PBE+D3(BJ) run on ordered In0.5Ga0.5S0.25Se0.75 (space group P3m1, No. 156), Ge substituting for Ga (Ge(Ga)) (site 2 of 2), 1/8 substitution (remark: doubtful: the moment doesn't fit the electron count, so bands are partly filled on this k-mesh) finished: computed gap between the highest occupied and lowest unoccupied levels = 0.000 eV
LDA run on ordered WS1.5Te0.5 (space group P3m1, No. 156) finished: computed largest energy gap near the Fermi level = 0.473 eV, computed gap between the highest occupied and lowest unoccupied levels = 0.473 eV
GGA-PBE run on ordered Mg0.2Zn0.8Te (space group R3m, No. 160), (11-20) surface plane, 8.8 Å thick film finished: computed lowest direct band-gap energy E_dir = 1.842 eV
GGA-PBEsol run on B2 CoFe, (110) surface plane, 5.9 Å thick film (remark: doubtful) finished: electron spin polarization in an energy window around EF = -60.01 %
GGA-PBE run on SrS, (110) film, ca. 8 Å thick finished: computed energy band gap = 2.27 eV
r²SCAN run on BaNbSbO6 (space group P312, No. 149) finished: transverse wave speed cT in a polycrystalline solid = 2.696 km/s, θD from the mean sound velocity = 358.2 K
rVV10 run on PbO (space group P4/nmm), sheet, 4 layers finished: ionisation energy = 4.36 eV
HSE06@PBE run on scheelite SrWO4 (space group I41/a), (001) surface, 5.9 Å film finished: computed lowest direct band-gap energy E_dir = 6.343 eV